* alpha-quartz SiO2 (P3221), vacancy of O next to a vacancy of Si, net spin 0 μB at charge +2 and 1 μB at charge +1, in a metastable form at charge +2: DD-r²SCAN (remark: a lower electronic state was found; it has rearranged away from the named sites; one charge is never the lowest (negative U); an unsure charge correction; other motions may carry the capture; the carrier changes its orbital on the way; one vibration describes it poorly; such barriers missed their lab check, and real ones can be far lower) Marcus electron-capture barrier, q = +2 0.80 eV
* amorphous-phase InGaZnO4, O atom (neighbours Ga at 1.87 Å (which has 4 O), In at 2.16 Å (5 O), Zn at 2.26 Å (5 O), In at 2.34 Å (5 O); 2.39 Å from the defect) at an O vacancy (charge +2; the missing O was bonded to 3 In and 1 Zn; nearest metals Zn at 1.7 Å, In at 2.2 Å, In at 2.3 Å, Ga at 3.1 Å and Ga at 3.3 Å): r²SCAN with a full core hole (remark: such values missed their lab check; a learned potential made the glass; includes a lasting rearrangement of the glass) O K-edge NEXAFS onset shift referenced to the same atom without the defect -0.49 eV, O K-edge XANES centroid shift (same atom, with defect minus without) -0.58 eV
* monoclinic HfO2 (P21/c), interstitial O next to interstitial O, charge -1, spin 1/2, about C1 symmetry, nucleus: O with 3 Hf at 2.03 to 2.11 Å and 1 O at 2.27 Å, 2.27 Å from the atom with the most spin: HSE (remark: this charge is never the stable one) net p-electron spin within the atom's projector augmented-wave sphere 0.020 electrons